Computed values

Compound; Symmetry; Case; Method; Calculated bandgap energy [eV]
Cs3F2Cl; P-3m1; (10-10) surface, 11.4 Å film; HSE06 hybrid DFT; 5.35
CdMgSTe; No. 160; (11-20)-oriented surface, 4.3 Å thick; HSE06 hybrid DFT; 3.42